formula	space group	case	method	remark	substitution energy E_sub [eV]
PdRhFe2	P4/mmm, No. 123	In_Pd, 1 of 8 replaced	SevenNet-0 (machine-learned potential)	-	-0.29
SnNi5Ge	P4/mmm, No. 123	As_Ge, 1 of 4 replaced	N12	-	-0.36
LaCo4B	P6/mmm	Y substituting for La (18-fold site), 1 in 6	r²SCAN	doubtful	-1.04
ordered Ba0.5Sr0.5	P63/mmc, No. 194	K_Ba, 1 of 18 replaced	r²SCAN+D3(BJ)-ATM	-	0.37
ordered Mg0.4Cd0.6S0.8Te0.2	I-4m2, No. 119	Au_Cd (next to 4 S), 1 of 15 replaced	GGA-PBEsol	-	2.34
rhombohedral aluminum carbide	R-3m, No. 166	Cl_C (6-fold site), 1 of 21 replaced	HSE	doubtful: it includes the strain energy of another functional's geometry	4.14
Sn3AsTe2	P-1, No. 2	Se_Te, 1 of 12 replaced	GGA-PBEsol	-	-0.28
TiCuAl2	R-3m	Zn substituting for Cu (next to 6 Cu and 6 Ti), 1 in 8	PET-OMat-S (machine-learned potential)	-	-0.34
Nb2TiPtS8	P3m1, No. 156	Zr_Nb (site 2 of 2), 1 of 8 replaced	PET-MAD-S 1.6 (machine-learned potential)	doubtful: it includes the strain energy of another functional's geometry	-1.58
IrV7	I4/mmm, No. 139	Mn_V (site 2 of 3), 1 of 28 replaced	GGA-PBEsol	-	-0.42
NbS (niobium monosulfide)	P3m1, No. 156	Ce_Nb, 1 of 18 replaced	HSE	-	-0.55
La2GeI2	-	Br_I in a sheet, 1 of 14 replaced	GGA-PBEsol	-	-0.49
Mo2VTi2	R-3m, No. 166	Ta_Ti, 1 of 14 replaced	PET-OMat-S (machine-learned potential)	-	0.05
B4N3P	Amm2, No. 38	Se_P, 1 of 8 replaced	MS-B86bl	doubtful: it includes the strain energy of another functional's geometry	3.63
CrB-type zirconium monosilicide	-	In_Si, 1 of 12 replaced	r²SCAN	-	1.70
InSc2Y3N6	C2, No. 5	Sr_Y (site 1 of 3), 1 of 9 replaced	BEEF-vdW	-	3.71
bridgmanite (MgSiO3)	Pnma	Pt substituting for Mg, 1 in 8	mBEEF	doubtful: it includes the strain energy of another functional's geometry	9.90
Cu2SnTe3	Cm	Mg substituting for Sn, 1 in 5	HSE	doubtful: it includes the strain energy of another functional's geometry	-0.67
AlGaBa	P4/nmm, No. 129	In_Ga, 1 of 8 replaced	PET-OMat-S (machine-learned potential)	-	0.21
HfCuSn	P4/nmm	Ti substituting for Hf, 1 in 8	PET-OMat-S (machine-learned potential)	-	0.18
TiW3Ta2C6	P4mm, No. 99	vanadium substituting for Ta (site 2 of 2), 1 of 8 replaced	SOGGA	doubtful: it includes the strain energy of another functional's geometry	0.14
Al3Ni2Pt	P4/mmm, No. 123	Cd_Al (14-fold site), 1 of 12 replaced	GGA-PBEsol	doubtful	1.48
Nb2TaN3	P-3m1, No. 164	O_N (site 4 of 4), 1 of 24 replaced	r²SCAN	-	-0.92
cubic strontium scandate	Fd-3m, #227	Sc-site Hg, substitution level 1/8	HSE	-	10.05